Calculated properties

compound, case, theory, remark, quadrupole coupling C_Q of ⁷¹Ga [MHz]
"a-InGaZnO4 (low density, 4.75 g/cc)", "Ga atom (bonded to 4 O; 3.16 Å from the defect) at an O vacancy holding one H (charge -1; as H on metal; the missing O was bonded to 2 In, 1 Ga and 1 Zn; nearest metals Zn at 2.1 Å, Ga at 2.2 Å, In at 2.6 Å, Ga at 3.2 Å and In at 3.2 Å)", LAK on r2SCAN geometries, "such values missed their lab check; a learned potential made the glass; it may ionize in a larger cell; metals trap two of the electrons, and in HSE06 such forms are almost never as stable as charge +1; includes a lasting rearrangement of the glass", -17.6